First-principles data

Calculations on ordered In0.5Ga0.5Se [R3m, no. 160] with r²SCAN yield a ρ_calc of 5.04 g/cc, a formation energy with respect to competing phases of 30 meV atom⁻¹ and a cohesion energy of 3.23 eV atom⁻¹.
Calculations on TaO2(ClO2) [P2_1, no. 4] with PBE yield a ρ_calc of 4.63 g/cc, a formation energy with respect to competing phases of 178 meV atom⁻¹ and a cohesion energy of 5.15 eV atom⁻¹.
With r2SCAN+rVV10, we obtain for InBi2Te [R-3m, no. 166] a ρ_calc of 8.73 g/cc, a formation energy with respect to competing phases of 244 meV atom⁻¹, a cohesion energy of 2.55 eV atom⁻¹ and a density of states at the Fermi level of 0.68 per eV per atom.
With r2SCAN+rVV10, we obtain for AcMgSnH [P3m1, no. 156] a ρ_calc of 6.77 g/cc and a cohesion energy of 3.58 eV atom⁻¹.
With r2SCAN+rVV10, we obtain for Sc2Zr4O2Se9 [C2/m, no. 12] a ρ_calc of 5.01 g/cc, a formation energy with respect to competing phases of 104 meV atom⁻¹ and a cohesion energy of 5.65 eV atom⁻¹.
With r²SCAN, we obtain for CsBaSn4 [F-43m, no. 216] a ρ_calc of 6.19 g/cc, a formation energy with respect to competing phases of 147 meV atom⁻¹, a cohesion energy of 2.98 eV atom⁻¹ and a density of states at the Fermi level of 0.51 per eV per atom.
With r2SCAN+rVV10, we obtain for Pb3Ti2O7 [Pmmn] a ρ_calc of 8.05 g/cc, a formation energy with respect to competing phases of 26 meV atom⁻¹ and a cohesion energy of 5.61 eV atom⁻¹.
With r2SCAN+rVV10, we obtain for La3Ac3B2N7 [Cm] a ρ_calc of 8.16 g/cc, a formation energy with respect to competing phases of 19 meV atom⁻¹, a cohesion energy of 6.19 eV atom⁻¹ and a density of states at the Fermi level of 0.07 per eV per atom.
With r2SCAN+rVV10, we obtain for TlGeI2Cl [Pc, no. 7] a ρ_calc of 5.21 g/cc, a formation energy with respect to competing phases of 38 meV atom⁻¹ and a cohesion energy of 2.78 eV atom⁻¹.
With r2SCAN+rVV10, we obtain for Tl3SeCl [P3m1, no. 156] a ρ_calc of 7.49 g/cc and a cohesion energy of 2.84 eV atom⁻¹.
With r²SCAN, we obtain for Zr2MoTc3 [P63/mmc] a ρ_calc of 9.13 g/cc, a cohesion energy of 6.25 eV atom⁻¹ and a density of states at the Fermi level of 1.082 per eV per atom.
Calculations on LiPb3InSe5 [Cm, no. 8] with r2SCAN+rVV10 yield a ρ_calc of 7.20 g/cc, a formation energy with respect to competing phases of 52 meV atom⁻¹ and a cohesion energy of 3.47 eV atom⁻¹.
With r2SCAN+rVV10, we obtain for chalcopyrite CuGaTe2 [I-42d] a ρ_calc of 5.99 g/cc, a formation energy with respect to competing phases of -33 meV atom⁻¹ and a cohesion energy of 3.36 eV atom⁻¹. Experiment gives it a density of 5.99 g/cm³ (chalcopyrite) and a cohesive energy of 3.239 eV per atom (heat of atomization).
With r²SCAN, we obtain for Rb2TeI4Cl2 [I4/mmm, no. 139] a ρ_calc of 3.99 g/cc, a formation energy with respect to competing phases of 21 meV atom⁻¹ and a cohesion energy of 2.34 eV atom⁻¹.
Calculations on BiThTe [P4/nmm, no. 129] with rev-vdW-DF2 yield a ρ_calc of 10.12 g/cc, a formation energy with respect to competing phases of -32 meV atom⁻¹ and a density of states at the Fermi level of 0.52 per eV per atom.
Calculations on Lu5Pb3 [P6_3/mcm, no. 193] with r2SCAN+rVV10 yield a ρ_calc of 11.68 g/cc, a formation energy with respect to competing phases of -79 meV atom⁻¹, a cohesion energy of 4.63 eV atom⁻¹ and a density of states at the Fermi level of 0.49 per eV per atom.